Formula & System & Functional & Remark & Quadrupole coupling C_Q of ¹⁷O [MHz] \\
\hline
amorphous InGaZnO4 & O atom (bonded to 1 In and 2 Ga; 2.02 Å from the defect) at an O vacancy (charge +2; the missing O was bonded to 1 In, 2 Ga and 1 Zn; nearest metals Ga at 2.2 Å, Ga at 2.2 Å, In at 2.3 Å, Zn at 2.7 Å and In at 3.3 Å) & HSE06 on r²SCAN geometries & such values missed their lab check; a learned potential made the glass & 4.77 \\